Calculated properties

## TaCu2 (I4/mmm)
HSEsol results
average volume per atom: 13.5 A^3/atom

## BaSi6N8O (No. 44), -1.2% (001) biaxial strain
CHGNet 0.3.0 (machine-learned potential) results
average volume per atom: 12.0 A^3/atom

## AuB (No. 129)
r²SCAN results
average volume per atom: 12.4 A^3/atom

## KGeSb (R3m)
GGA-PBEsol results
average volume per atom: 31.4 A^3/atom